Simulation summary

A surface Rh atom (bonded to 9 Rh, and to Ga of the adsorbate; level with the adsorbate-free surface's top heavy atom; one of 2 alike) beside reacted GaCl3 (split into ClGa (on Rh) and 2 × Cl (on Rh)) on clean (111) surface of rhodium (areal coverage of 1.01 per square nanometer) was studied in PBEsol ΔSCF on r2SCAN+rVV10 geometries (remark: its lab check passed, but had no case like this; other products may be lower), where its E_B(Rh 3d5/2) (E_F = 0, calibrated to one experimental line) equals 306.77 eV and its ΔE_B(Rh 3d5/2) relative to the substrate line equals -0.45 eV.